- bixbyite In₂O₃, N dopant on an O site adjacent to a N dopant on an O site, charge +1, spin 1/2, about C2 symmetry, nucleus: N with 1 N at 1.40 Å and 3 In at 2.22 to 2.30 Å, part of the defect and with the most spin, mean of 2 alike: DFT-HSE06 isotropic ¹⁴N hfcc 18.0 MHz, ¹⁴N dipolar HFCC A_dip (A∥ = A_iso + 2A_dip) 22.9 MHz, CQ(¹⁴N) -3.97 MHz, quadrupole asymmetry parameter 0.51, spin density integrated over the atom's Voronoi cell 0.442 electrons, s-orbital spin population in the atom's PAW sphere 0.012 electrons
- zinc-blende GeSi, Ru at an interstitial site: DFT-HSE06 (remark: a lower state may be missing; a charge may not be stable; this method missed its lab check) most positive stable charge state 1 e, lowest thermodynamically stable charge state 0.00 e
- wurtzite ZnO (P63mc), vacancy of O next to interstitial H, net spin 1 μB at charge +2 and 0 μB at charge +1, in a metastable form at charge +1: DD-r2SCAN (remark: one charge is never the lowest (negative U); the pair isn't bound at some charges) (2+/+) CTL above the VBM 1.41 eV, (2+/+) CTL below the CBM 1.94 eV
- 4H-SiC (P63mc), Ag on Si's site, on the hexagonal site of Si, net spin 3 μB at charge 0 and 2 μB at charge -1: DFT-HSE06 (remark: the spin is unsure; from an extrapolated curve; such barriers missed their lab check, and real ones can be far lower) classical barrier for electron capture at charge state 0 (configuration-coordinate diagram) 1.73 eV
- amorphous InGaZnO4, In atom (with a share of the trapped electrons; neighbours O at 2.10, 2.13 and 2.14 Å; nearest metal In at 2.79 Å; 2.74 Å from the defect) at interstitial H (charge -1; as a hydroxyl; nearest metals Zn at 2.4 Å, Ga at 2.5 Å, Ga at 2.5 Å, In at 2.7 Å and Zn at 3.2 Å): DFT-r2SCAN (remark: a learned potential made the glass; metals trap two of the electrons, and in HSE06 such forms are almost never as stable as charge +1; includes a lasting rearrangement of the glass) excess s-electron population in the atomic sphere over that of the same atom in the absence of the defect 0.13
- aqueous oxidation of the Si-Si bond of SiF-Si across the dimer of a nine-atom cage cut from Si(100) and capped with H (a cluster model of silicon) by HO2⁻, 3 further explicit waters, etchant at 1 mol/L, multistep oxidation: ωB97M-V/SMD//B3LYP-D4 (remark: this method missed its lab check) electronic energy of the exit-channel complex relative to the separated-reactant asymptote -589.3 kJ/mol
- gas-phase formation of H⁻ and C₂HF₃ from the loosely held adduct CH₂FCF₂⁻, parent molecule: 1,1,2-trifluoroethyl radical: ωB97M-V//ωB97X-D3(BJ) (remark: not checked against measurements) energy of dissociation at 0 K 3.24 eV
- MgLaSi₂ (I4₁/amd, No. 141), r2SCAN structure: r2SCAN + Boltzmann transport with a constant mean free path (remark: this method missed its lab check; the bands' parts of the mean Hall coefficient nearly cancel, so unequal scattering could change even its sign; so anisotropic that a polycrystal's value can lie far from the mean) apparent carrier density 1/(e·abs(⟨RH⟩)) at 295 K 2.39 ×10²² cm⁻³, Hall mobility per nm of mean free path at 295 K 0.787 cm²/Vs
- Si adatom on TiSi₂(021) (C49 phase, Si-terminated), ideal cut: DFT-PBEsol (remark: the same calculation in r2SCAN missed its lab check on pure metals' adatoms; a lower path may exist; another, rearranged cut of this plane is lower; this ideal face wouldn't be stable in equilibrium) Em⊥, migration barrier perpendicular to the [100] direction 0.99 eV
- Zn(C₂H₅)Cl* dissociation into ZnCl* and C₂H₅* on Mo(110): RPBE//rev-vdW-DF2 (remark: only an estimate, as no saddle converged; a reactant or product has no intact minimum) energy of the activated complex relative to the reactant in the gas phase 0.33 eV
- perovskite SrTiO3 with 1 Mg for Ti and 1 O vacancy in 4 formula units, lowest arrangement found, stress-free, space group Pm: r2SCAN+rVV10 (remark: not checked against measurements) maximum displacement d_max of O from its ideal site 0.61 angstrom
- T-phase (P42/nmc) ZrO₂ (001) film with 12 layers of metal ions and vacuum on both sides, indexed on a 3.6 × 3.6 × 5.2 Å cell, bare: r2SCAN+rVV10 (remark: not checked against measurements; the k-mesh can miss a band edge) χ (bulk CBM, two-surface average) 3.59 eV
- a C dangling bond (backed by three Si) near the interface of SiO2 on the polar faces of 4H-SiC (model 2), 0.8 Å into the 4H-SiC from interface 2, the C face, (000-1), of 4H-SiC against SiO2, total charge 0, reaction: C• + H2 → C-H + H: r2SCAN+rVV10 (remark: one path at one site in one model; the same calculation in HSE06 missed its lab check) energy barrier from the initial state to the transition state 0.79 eV, ETS − EFS 0.62 eV, energy of reaction (final minus initial state) 0.17 eV
- adlayer of Cp on Ni-terminated δ-Ni2Si(100) (axes b < a < c), 1.57 nm² cell: RPBE//rev-vdW-DF2 (remark: not checked against measurements) mean reaction energy per adsorbate for forming the adlayer from CH₄(g) and H₂(g), at 4.5 nm⁻² 7.29 eV
- a-Ta₂O₅ with 4.7 OH/nm², reaction O-H* + TiCl4 → O-TiCl3* + HCl (first ligand exchange), 1.27 nm² cell: HSE06-D3(BJ)//r2SCAN+rVV10 (remark: r2SCAN+rVV10 missed its lab check on barriers; a lower path may exist; one patch of a glass that a learned potential made) activation energy with respect to the adsorbed reactant 0.64 eV, transition-state energy relative to the separated reactants -0.75 eV, reverse barrier from the adsorbed products 0.61 eV, overall kinetic barrier for reaction and desorption (largest cumulative climb between any state and a later one) 0.64 eV
- cyclo[CCCHCHCHCHCHCH](ad) → CHCHCHCHCCCHCH(ad) on IrSi(011) (Si-terminated, axes b < a < c): optB88-vdW//rev-vdW-DF2 (remark: not checked against measurements) reaction energy E_rxn, non-interacting separate adsorbates -0.41 eV
- interstitial O near the interface of amorphous Al2O3 on amorphous InGa3Zn2O8, 2.9 Å into the amorphous Al2O3 from interface 2, bonded to 2 O at charge +2, bonded to 3 Al at charge -2: DFT-HSE06 (remark: one site in one model; this method missed its lab check; includes rebonding) vertical trap level ET − EV(a-InGa₃Zn₂O₈) for charge +1 → 0 3.53 eV, reorganisation energy released in charge state 0 after vertical charge transition from +1 1.92 eV, mass-weighted distortion ΔQ (+1/0) 8.0 amu^½ Å
- Pca2_1 ZrO₂:(Gd,Ti) with 6.25% Gd and 3.12% Ti on the cation sublattice and 1.56% charge-compensating V_O on the O sublattice, stress-free, one quasi-random Zr29Gd2TiO63 cell: DFT-r2SCAN (remark: not checked against measurements) a-axis length 5.287 angstrom, b-axis lattice parameter 5.099 angstrom, lattice constant c 5.125 angstrom
- Al-doped rutile TiO₂ with 2 Al replacing Ti and 1 O vacancy per 8 formula units, lowest arrangement found, (110) film clamped to the lattice of MoO2, space group P1, the ideal rutile cell's axes a ≤ b, single domain at 0 K and fixed strain: DFT-PBEsol (remark: the same calculation in r2SCAN+rVV10 missed its lab check; the cell is polar, so this may be a frozen ferroelectric's response; undoped rutile TiO2 comes out much too soft) lowest principal static dielectric constant 28.0, second-largest eigenvalue of the total (electronic + ionic) dielectric tensor 59.8, maximum principal static relative permittivity 65.8
- the reaction SiHF2* → SiF2* + H* on Ni/Si-terminated NiSi(111): rev-vdW-DF2 (remark: not checked against measurements) reaction energy E_rxn, non-interacting separate adsorbates -0.52 eV
- hydrolysis of the Si–O bond in the SiO₂ cluster model Si(OH)₃-OSiH₃ by H2O in aqueous solution, no further explicit waters, etchant at 1 mol/L, an alternative to the lowest path found, direct path with no adduct: PBE0-D3(BJ)/SMD//B3LYP-D4 (remark: this method missed its lab check) overall free-energy barrier ΔG‡ (25 °C, largest climb from the reactants or any earlier minimum) 141.0 kJ/mol
- oxygen interstitial defect in amorphous In-Ga-Zn oxide of metal composition In:Ga:Zn = 2:1:1, at a site where it rests at charge 0 as a peroxide ion, with O bonded to In at 2.25 Å, In at 2.34 Å, and O bonded to In at 2.23 Å, In at 2.29 Å, In at 2.30 Å, Fermi level at the conduction band minimum, against ½O2: DD-PBE0 (remark: a learned potential made the glass; not checked against measurements, and a related check on crystals missed; a single hole may be bound too weakly; one site in one model; a lower form of another sort isn't counted) defect formation energy, q = -1 0.13 eV
- gas-phase dissociation Ir(MeCp)(C2H4) → Ir(MeCp) + C2H4: B2GP-PLYP-D3(BJ)//ωB97X-D3(BJ) (remark: not checked against measurements) bond dissociation energy (BDE) at 0 K 3.25 eV
- Al_5 cluster on hydroxylated α-Al₂O₃(0001) with 15.3 bridging OH groups per nm², lowest heaped or upright form: r2SCAN+rVV10 closest Al···Al contact within the cluster 2.55 angstrom, minimum distance to surface O atoms 1.93 angstrom, net Bader charge of the cluster 0.41 e, net spin magnetisation of the cluster by Hirshfeld partitioning 1.0 μ_B, cluster–support adhesion energy, E_adh (gas-phase cluster fixed in the adsorbed geometry as reference, positive for binding) 3.65 eV
- GaCu₂Sr (R3̄m, No. 166): DFT-PBEsol (remark: not checked against measurements) ρ₀λ product along a (constant mean free path approximation) 9.09 ×10⁻¹⁶ Ω m², product of bulk resistivity and electron mean free path for current along c, with constant mean free path 34.3 ×10⁻¹⁶ Ω m², directionally averaged resistivity–mean free path product, constant-λ approximation 12.0 ×10⁻¹⁶ Ω m²
- amorphous InGaO_x (In/Ga = 1/2), O atom (bonded to 3 In and 1 Ga at 1.83 to 2.29 Å), defect-free, quenched sample 2: DFT-r2SCAN (remark: such values missed their lab check; a learned potential made the glass) ¹⁷O quadrupolar coupling constant C_Q -2.39 MHz, η (EFG) 0.38
- gaseous MoO2(OMe), name: methoxodioxomolybdenum: ωB97X-D3(BJ) shortest centre–ligand Mo–O bond distance 1.681 angstrom, longest center-to-ligand Mo–O distance 1.852 angstrom, minimum bond angle θ(O–Mo–O) 113 °, largest O–Mo–O bond angle 119 °
- the gas-phase reaction CdMe → Cd + Me: ωB97M-V//PBE0-D3(BJ) DH_298 (bond dissociation enthalpy) 51.3 kJ/mol, ΔGr at 298 K and 1 bar 22 kJ/mol, ΔGr at 500 K and 1 bar 2 kJ/mol, ΔGr at 700 K and 1 bar -19 kJ/mol
- amorphous Si₃N₄ functionalized with NH₂ (4.3/nm²) and NH (4.3/nm²), etch step (*N)2(*NH)Si(NH2) + H2O(g) → (*N)2Si(NH2)(OH) + *NH2 (H2O breaking the Si-N back bond (to *NH)), at the Si that starts bonded to N at 1.71, N at 1.71, N at 1.81 and N at 1.85 Å, whose 1.71 Å bond breaks, 1.16 nm² cell: rev-vdW-DF2//r2SCAN+rVV10 (remark: not checked against measurements; one patch of a glass that a learned potential made; one site of one small amorphous model; the surface is metastable, as it has a lower form) E_ads = E(surface + reactant) − E(surface) − E(reactant) -0.67 eV, reaction energy from separated reactants to product at the most favorable site found 1.74 eV
- Bi₂Hf (Pnnm, No. 58), r2SCAN structure, axes c < a < b: HSE06 + Boltzmann transport with a constant mean free path (remark: not checked against measurements; without dispersion, so weakly bound layers or chains may lie too far apart) transverse orbital magnetoresistance Δρ/ρ at Bλ = 100 T nm (averaged over three axes) 5.6 %, transverse orbital magnetoresistance Δρ/ρ at Bλ = 1000 T nm (averaged over three axes) 130 %, longitudinal orbital MR (three-axis average, field × mean free path = 100 T nm) 1.6 %, longitudinal orbital MR (three-axis average, field × mean free path = 1000 T nm) 13 %
- gas-phase reaction Mg(OEt)2 + NH3 → Mg(NH2)(OEt) + EtOH: transition-state theory on r2SCAN-D4//PBE0-D3(BJ) (remark: not checked against measurements; the saddle lies below the separated products; the reactants first form a complex; the barrier from the reactants' complex may be much higher) log10 of the pseudo-first-order rate constant in s⁻¹ at 100 Pa of co-reactant and 200 °C 1.8, log10 of the pseudo-first-order rate constant in s⁻¹ at 100 Pa of co-reactant and 300 °C 3.0, log10 of the pseudo-first-order rate constant in s⁻¹ at 100 Pa of co-reactant and 400 °C 3.9
- Si2N2O (Cmc21), C on N's site next to a vacancy of N, charge +3, spin 1/2, about C1 symmetry: DD-PBE0 on HSE06 geometries summed spin population Σρ(C) 0.82 electrons, summed spin population Σρ(N) 0.08 electrons, summed spin population Σρ(O) 0.06 electrons, summed spin population Σρ(Si) 0.04 electrons